Task: estimate the r²SCAN+rVV10 result for the etch step *Ga + *NH2 + HF(g) → *Ga-F + NH3(g) (HF turning NH2 into NH3; once the site has reacted with 1 HF) on (10-10) surface of GaN with one NH2 bonded to each outermost gallium atom and one H to each outermost nitrogen atom (computational cell spanning 0.99 nm² in the surface plane).
Answer: Ga–F distance of the newly created bond at the product geometry 1.91 Å